Computed values

With r²SCAN, we obtain for Sr2CrNbO6 [No. 12] (+3% uniaxial strain along [010]) (remark: not the ground state) a frequency of the lowest Γ-point optical mode (negative values denote imaginary frequencies) of -52.88 cm⁻¹.
Calculations on CaAuAl6 [P4/mmm] with HSE yield a frequency of the lowest Γ-point optical mode (negative values denote imaginary frequencies) of 91.50 cm⁻¹.
Calculations on K3ScCl6 [No. 148] (+2.4% uniaxial strain along [0001], other dimensions held) with HSE12 yield a frequency of the lowest Γ-point optical mode (negative values denote imaginary frequencies) of 54.68 cm⁻¹.
With Stillinger-Weber (force field), we obtain for ordered Cd0.25Zn0.75S0.75Te0.25 [No. 156] (-1.5% uniaxial strain along [1-100]) a frequency of the lowest Γ-point optical mode (negative values denote imaginary frequencies) of 56.61 cm⁻¹.
Calculations on M'-YTaO4 [No. 13] with r²SCAN yield a frequency of the lowest Γ-point optical mode (negative values denote imaginary frequencies) of 119.6 cm⁻¹, a ⟨ε∞⟩ of 4.299 and an isotropically averaged refractive index n(λ → ∞) of 2.073.
With GGA-PBEsol, we obtain for Cu2SiS3 [No. 44] (on the lattice of Cu2GeS3) a frequency of the lowest Γ-point optical mode (negative values denote imaginary frequencies) of 75.49 cm⁻¹.
With GGA-PBEsol, we obtain for HfZr2Pt3Sn3 [Amm2] a frequency of the lowest Γ-point optical mode (negative values denote imaginary frequencies) of -61.48 cm⁻¹.
With r²SCAN, we obtain for In4Al2AsPSb4 [C2] (at 1 GPa) a frequency of the lowest Γ-point optical mode (negative values denote imaginary frequencies) of 39.90 cm⁻¹.
With GGA-PBEsol, we obtain for K2SrMg2S4 [No. 12] a frequency of the lowest Γ-point optical mode (negative values denote imaginary frequencies) of 54.63 cm⁻¹, a ⟨ε∞⟩ of 3.866 and an isotropically averaged refractive index n(λ → ∞) of 1.966.
With r²SCAN, we obtain for KLiPtF6 [P312] a frequency of the lowest Γ-point optical mode (negative values denote imaginary frequencies) of 89.36 cm⁻¹, a ⟨ε∞⟩ of 2.143, an isotropically averaged refractive index n(λ → ∞) of 1.464 and a ne − no of -0.057.
Calculations on wolframite-type NiMoO4 [P2/c] (+1.2% uniaxial strain along [100]) with GGA-PBEsol (remark: not the ground state) yield a frequency of the lowest Γ-point optical mode (negative values denote imaginary frequencies) of 112.5 cm⁻¹.
With MACE-MPA-0 (machine-learned potential), we obtain for Ca2LaO3 [No. 164] a frequency of the lowest Γ-point optical mode (negative values denote imaginary frequencies) of 89.93 cm⁻¹.
With PET-OMat-S+D3(BJ) (machine-learned potential), we obtain for CdO [No. 160] (+2% uniaxial strain along [0001], other dimensions held) a frequency of the lowest Γ-point optical mode (negative values denote imaginary frequencies) of 51.80 cm⁻¹.
With GGA-PBEsol, we obtain for ZrMn2O6 [No. 162] (at 2.5 GPa) (remark: not the ground state) a frequency of the lowest Γ-point optical mode (negative values denote imaginary frequencies) of 197.1 cm⁻¹.
Calculations on CsIO3 [R3m] with LDA yield a frequency of the lowest Γ-point optical mode (negative values denote imaginary frequencies) of 97.46 cm⁻¹.
With r²SCAN, we obtain for Al5N2As3 [No. 44] a frequency of the lowest Γ-point optical mode (negative values denote imaginary frequencies) of 94.54 cm⁻¹.